Simulation summary

Crystal & Symmetry & System & Functional & Remark & Result \\
\hline
a perfect crystal of hcp Ru & - & pulled normal to (21-30) at 0 K with the lateral lattice held and no shear, in its smallest cell, which allows no slip, tension positive & DFT-r2SCAN & - & normal traction at 0% strain 0.0 GPa; normal traction at 3% strain 15.9 GPa; normal traction at 6% strain 27.7 GPa; normal traction at 9% strain 35.9 GPa; normal traction at 12% strain 41.3 GPa; normal traction at 15% strain 44.6 GPa \\
amorphous SiO2 with 4.1 F per nm² & - & C atom (bonded to 3 H and N; one of 3 alike) of intact adsorbed NMe3, coverage 0.69 per nm² & PBEsol ΔSCF on r²SCAN+rVV10 geometries & its lab check passed, but had no case like this; one small patch, and a learned potential made the glass; the surface is metastable, as it has a lower form & C 1s core-level binding energy (CLBE, from the surface's pre-adsorption vacuum level, aligned to one measured peak) 292.25 eV \\
solid Cr(C13H19)2 (C13H19 has SMILES C=C(C)[CH-]C1=CCC2CC1C2(C)C) & - & molecular crystal, space group P212121, 8 formula units per primitive cell & rev-vdW-DF2 & - & average Cr–C bond length 2.188 Å; minimum intermolecular H–H distance 1.94 Å; shortest non-bonded C...H distance between molecules 2.66 Å; minimum intermolecular C–C distance 3.38 Å \\
a shorted capacitor of polar (Pca21) HfO2 (001) between B-ended TiB2(0001) electrodes & - & 8 cation planes thick, AlB2-type TiB2 strained to fit the film, abrupt single-domain model, polarization counted from cubic fluorite & PBEsol on r²SCAN+rVV10 geometries & the same calculation in HSE06 missed its lab check & hole Schottky barrier height with polarization pointing toward the interface 1.59 eV \\
hexagonal La2O3 & P-3m1 & Zr on La's site, charge -1, atom: O with 1 Zr at 2.13 Å and 4 La at 2.74 to 2.75 Å, 2.1 Å from the defect & r²SCAN ΔSCF & such values missed their lab check & O 1s core-level shift relative to the same site in the perfect crystal 0.33 eV; ΔE$_B$(O 1s) relative to the perfect-crystal O site average 0.06 eV; initial-state O 1s binding-energy shift with respect to the corresponding site in the pristine crystal 0.29 eV; final-state contribution to the O 1s core-level shift relative to the same site in the perfect crystal 0.04 eV \\
carbon migration along a Σ5 [001](210) symmetric tilt grain boundary of bcc-W & - & - & DFT-PBEsol & the same calculation in r2SCAN missed its lab check; may depend on the cell's width & Q along [001] (formation + migration) 1.13 eV; activation energy difference relative to bulk diffusion, along the easiest direction -0.43 eV; activation energy in the easiest direction minus the bulk value, plus the segregation energy -3.19 eV \\
the aqueous conversion of [Y(C2H6O7P2)(H2O)7]⁺ (capped square antiprismatic, singlet, ligand bound by 2 phosphoryl O, protonated at alcohol O and phosphoryl O ×2) to [Y(C2H6O7P2)(H2O)5]⁺ (capped trigonal prismatic, singlet, ligand bound by 2 phosphoryl O, protonated at alcohol O and phosphoryl O ×2) & - & balanced by liquid water; ligand, in any protonation state: 1-hydroxyethane-1,1-diphosphonate & PBE0-D3(BJ)/SMD//B3LYP-D4 with no outer waters & not checked against measurements & standard Gibbs energy change (ΔG°, 25 °C) -19.2 kJ/mol \\
antiferrodistortive strontium titanate & - & substitutional Cr on the Ti site, N↑ − N↓ equivalent to 1 μB at q = +1 and 2 μB at q = 0 & DFT-r2SCAN & depends on the cell's size; may include a distortion of the host itself; such energies were too low in their lab check & vertical emission energy for radiative electron capture at charge state +1 0.58 eV; Franck-Condon photoionization energy for hole release from charge +1 1.72 eV \\
an O vacancy near the interface of amorphous Al2O3 on monolayer WSe2 & - & 1.7 Å into the amorphous Al2O3 from interface 1, at a site bonded to 3 Al & HSE06+D3(BJ) & one site in one model; a metastable level; not converged with the cell's size; a lower structure may be missing; this method missed its lab check & energy separation from the monolayer WSe$_2$ VBM up to the (+2/+1) transition level 0.37 eV; trap depth ε(+2/+1) below the monolayer WSe$_2$ CBM 1.38 eV; thermodynamic transition level ε(+2/+1) relative to the valence band maximum of amorphous Al$_2$O$_3$ 2.75 eV; (+2/+1) charge transition level below the CBM of amorphous Al$_2$O$_3$ 2.68 eV \\
monoclinic hafnium oxide & P2$_1$/c & defect pair of substitutional In on the Hf site and substitutional Ta on the Hf site, charge -1, spin 1/2, about C1 symmetry, nucleus: O with 1 Hf at 2.01 Å, 1 Ta at 2.01 Å and 1 In at 2.24 Å, 2.01 Å from the atom with the most spin & DD-PBE0 on HSE06 geometries & - & isotropic hyperfine parameter a for ¹⁷O 4.66 MHz; anisotropic ¹⁷O hyperfine coupling constant b (A∥ = a + 2b) -2.81 MHz; ∫(ρ↑ − ρ↓) dV over the atom's Voronoi cell 0.033 electrons \\
(0001) surface of fluorinated α-Al$_2$O$_3$, 10.2 F atoms/nm² & - & ligand transfer F* + BCl3 → Cl* + BFCl2, which hands Cl to a top Al atom (originally bonded to 2 O and 2 F; already with 1 Cl in place of as many F), surface unit cell of 1.37 nm² & transition-state theory on RPBE//r²SCAN+rVV10 & r2SCAN+rVV10 missed its lab check on barriers; a lower path may exist; the saddle may be that of another motion; the starting surface has a lower form; this method's largest rise lies between other states & log10 of the rate per vacant site in s⁻¹ for barrier crossing from the gas phase, 1 Torr and 150 °C -33.8; log10 of the rate per vacant site in s⁻¹ for barrier crossing from the gas phase, 1 Torr and 250 °C -27.3; log10 of the rate per vacant site in s⁻¹ for barrier crossing from the gas phase, 1 Torr and 350 °C -22.8 \\
surface reaction CH$_3$CH(CH$_3$)OH_ads → CH$_3$C(CH$_3$)OH_ads + H_ads on Mo(110) with 8.0 × 10¹⁴ cm⁻² of preadsorbed Cl & - & 1.12 nm² surface supercell & harmonic transition-state theory on RPBE//rev-vdW-DF2 & the layer rearranges into a higher form than its reference, and a lower one may exist; the barrier may be too low, as DFT didn't follow the whole path; may be too fast, as any rise to the separated fragments isn't counted & log10 of the reactive sticking coefficient at 300 °C, neglecting site blocking by the layer -23.4 \\
near-interface Si vacancy in Si$_3$N$_4$/Si(001) & - & 5.4 Å into the Si from interface 1, at a site bonded to 4 Si & DFT-HSE06 & one site in one model & net spin moment, q = -2 0.00 μB; d$_{min}$(Si–Si) across the vacancy, q = -2 2.70 Å \\
4H-silicon carbide & - & substitutional Os on the Si site, 4H polytype, charge +1, spin 1/2, on the quasi-cubic site of Si, about Cs symmetry, nucleus: Si with 4 C at 1.87 to 1.91 Å, 3.11 Å from the atom with the most spin, mean of 4 alike & PBEsol on HSE06 geometries & the isotropic part lacks core polarization & isotropic hyperfine constant a(²⁹Si) -28.9 MHz; anisotropic HF interaction constant b for ²⁹Si (defined by A∥ = a + 2b) -4.00 MHz \\
rutile titanium dioxide & P4$_2$/mnm & defect pair of substitutional Al on the Ti site and an interstitial H atom, charge -1, spin 1/2, about C1 symmetry, nucleus: O with 3 Ti at 1.87 to 2.03 Å, 2.03 Å from the atom with the most spin, the higher in isotropic coupling's size of 2 such & DFT-HSE06 & - & N$_p$↑ − N$_p$↓ in the atom's PAW sphere -0.008 electrons \\
loss of a C atom from CHCCHC* to the Rh(100) surface, leaving CHCCH* + C* & - & - & harmonic transition-state theory on optB88-vdW//rev-vdW-DF2 & the same calculation in rev-vdW-DF2 missed its lab check on barriers & log10(k$_f$/s⁻¹) at 200 °C 4.0; log10(k$_f$/s⁻¹) at 300 °C 5.6; log10(k$_f$/s⁻¹) at 400 °C 6.8; log₁₀(k_−1/s⁻¹), reverse step, per site with θ = 1 for each reacting adsorbate, T = 300 °C 2.2 \\
Al2Sc & Fd-3m & free-standing 1.53 nm thick (111) film, 13 atomic layers, both faces Al-terminated and cut 1.64 Å above the next Sc layer, 300 K, current along [1-21] & RPBE on rescaled r²SCAN geometries & not checked against measurements & ballistic conductance per unit width 7.81 G₀/nm; ballistic conductance normalised to cross-sectional area 0.391 ×10¹⁵ S/m²; ballistic conductance per area normalized to the bulk value 0.731; conductivity normalised by its bulk value at the same constant τ 0.632 \\
copper (111) (clean starting surface, added hydrogen coverage 9.1 nm⁻²) & - & recoil ejection of Cu from the surface, kick along the outward normal to Cu, 9 Cu-Cu and 2 Cu-H bonds to the surface, 0.93 Å below the highest atom, 0.66 nm² cell at 0 K, one trajectory at 5.27 eV recoil & r²SCAN molecular dynamics & - & ΔE$_{pot}$ at 132.79 fs 4.73 eV; ΔE$_{pot}$ at 178.99 fs 4.90 eV \\
Y atom dissolved interstitially in amorphous NbN & - & atom relaxed after insertion at the largest voids, unweighted mean over sites & PBEsol on r²SCAN geometries & the same calculation in r2SCAN missed its lab check; a learned potential made the glass; the glass settled further at some sites; other atoms move most in some hops; single hops understate the barrier to diffusion & energy barrier of the most facile single hop 3.02 eV; solution energy at the transition state of the lowest-barrier hop (bulk Y reference) 1.47 eV \\
amorphous multicomponent oxide with In, Ga and Zn cations in a mole ratio of 1:3:6 & - & Zn atom (bonded to 4 O; 3.46 Å from the defect) at an O vacancy (charge 0; the missing O was bonded to 1 Ga and 3 Zn; nearest metals Zn at 1.5 Å, Ga at 1.6 Å, Zn at 2.0 Å, Zn at 2.7 Å and Zn at 3.5 Å) & HSE06 on r²SCAN geometries & such values missed their lab check; a learned potential made the glass & ⁶⁷Zn quadrupole coupling constant (C_Q) 14.1 MHz \\
the reaction Cu(dmap)* → Cu* + dmap* on Al/Cu-terminated η2-CuAl(001) (axes b < c < a) & - & dmap: 1-dimethylamino-2-propoxide & r²SCAN+rVV10//rev-vdW-DF2 & this method puts whole depositions too far uphill & reaction energy for separately adsorbed reactants and products 0.34 eV \\
the gas-phase oxidative addition Pt(CH3)2(CO)2 + HBr → PtH(CH3)2Br(CO)2 & - & - & ωB97X-D3(BJ) & the path may end in a higher isomer of the product & distance in the product between the formerly bonded Br and H atoms 4.11 Å; Mayer bond order of the broken Br-H bond in the product 0.13; interatomic distance R(Pt-Br) of the newly created bond in the product 2.55 Å; MBO of the newly formed Pt–Br bond in the product 0.60; interatomic distance R(Pt-H) of the newly created bond in the product 1.56 Å; MBO of the newly formed Pt–H bond in the product 0.80 \\
gas-phase dissociative electron attachment e⁻ + C5Me5H → C10H15⁻ (SMILES [CH2]C1=C(C)C(C)C(C)=C1C) + H & - & parent molecule: pentamethylcyclopentadiene & CCSD(T)//ωB97X-D3(BJ) & not checked against measurements & thermochemical threshold E$_{th}$(0 K) 3.13 eV \\
hafnon (hafnium silicate) & - & defect pair of substitutional La on the Hf site and an O vacancy, defect charge +2, electron spin 1/2, point symmetry ~C1 & DD-PBE0 on HSE06 geometries & the defect's images may have set the spin's place & total hafnium spin population -0.02 electrons; total lanthanum spin population 0.00 electrons; total oxygen spin population 1.03 electrons; total silicon spin population -0.01 electrons \\
adlayer of cod on Al/Cu-terminated θ-CuAl2(101) & - & 1.88 nm² cell, cod: 1,5-cyclooctadiene & r²SCAN+rVV10//rev-vdW-DF2 & not checked against measurements; the surface itself rearranges; a forced packing, past saturation & integral adsorption energy per adsorbate at 3.7 nm⁻² (negative if bound) -0.49 eV \\
gas-phase channel e⁻ + MoCl$_5$[N(SiMe3)2] → MoCl$_5$⁺ + N(SiMe3)2 + 2 e⁻ & - & hmds: bis(trimethylsilyl)amido & ωB97M-V//ωB97X-D3(BJ) & not checked against measurements & thermochemical threshold E$_{th}$(0 K) 10.80 eV \\
wurtzite zinc oxide & P6$_3$mc & defect pair of substitutional Na on the Zn site and substitutional S on the O site, charge 0, spin 1/2, about C3v symmetry, nucleus: Na with 4 O at 2.13 to 2.54 Å and 1 S at 2.60 Å, part of the defect, 2.6 Å from the atom with the most spin & DD-PBE0 on HSE06 geometries & this charge is never the stable one & ²³Na quadrupolar coupling constant C$_Q$ 7.60 MHz; ∫(ρ↑ − ρ↓) dV over the atom's Voronoi cell 0.027 electrons \\
amorphous In-Ga-O with In:Ga = 1:5 & - & O atom (bonded to 2 In and 1 Ga; 3.21 Å from the defect) at interstitial H (charge +1; as a hydroxyl; nearest metals Ga at 2.5 Å, In at 2.6 Å, Ga at 2.6 Å, In at 2.6 Å and Ga at 2.7 Å) & DFT-r2SCAN & such values missed their lab check; a learned potential made the glass & ¹⁷O QCC (C_Q) 5.64 MHz; electric field gradient asymmetry parameter 0.75 \\
clean (111)-oriented Cu$_2$O surface & - & Si atom (in C3H9Si; bonded to 3 C, and to O of the surface) of reacted SiMe3Cl (split into C3H9Si (on Cu and O) and Cl (on Cu)), surface concentration Γ = 0.81 nm⁻² & r²SCAN ΔSCF on r²SCAN+rVV10 geometries & its lab check passed, but had no case like this; another termination may be more stable; the surface is metastable, as it has a lower form; includes a rearrangement of the slab; other products may be lower & Si 2p3/2 core-level binding energy (CLBE, from the surface's pre-adsorption vacuum level, aligned to one measured peak) 106.29 eV \\
heterobilayer with GaS on top of polar CuGaP$_2$Se$_6$ & - & (√3×√3)R30° on (1×1) supercells, strain on the polar layer, polarization reversed from away from GaS to toward GaS & HSE06-D3(BJ) on r²SCAN+rVV10 geometries & not checked against measurements & change in the electrostatic potential step ΔV (vacuum above minus vacuum below) 0.675 V \\
HfZrO$_4$ (HZO) & Pc & defect pair of substitutional Sc on the Hf site and substitutional Y on the Zr site, polar orthorhombic phase, Hf and Zr in alternate (001) planes, charge -1, spin 1/2, about C1 symmetry, nucleus: O with 2 Hf at 2.04 to 2.24 Å and 1 Zr at 2.18 Å, 2.45 Å from the atom with the most spin & r²SCAN on HSE06 geometries & this charge is never the stable one; in a test radical the isotropic part was over 25% off the all-electron value & isotropic hyperfine parameter a for ¹⁷O -34.6 MHz; anisotropic ¹⁷O hyperfine coupling constant b (A∥ = a + 2b) -30.2 MHz \\
amorphous Ni$_{60}$Al$_{15}$O$_{25}$ (a-Ni$_{60}$Al$_{15}$O$_{25}$) & - & quenched from the melt, FM start, no thermal vibrations & r²SCAN + Kubo-Greenwood on PBEsol geometries & the same calculation in PBEsol missed its lab check on glasses; the cells have too few levels near the Fermi level for a sure extrapolation; its elements have begun to separate, so it may depend on the cell's size; this functional tends to overestimate metals' moments; a learned potential made the glass & spin-up residual resistivity, up being parallel to the initial moments 420 micro-ohm cm; ρ$_0$ of the antiparallel-spin channel alone, relative to the starting moments 400 micro-ohm cm \\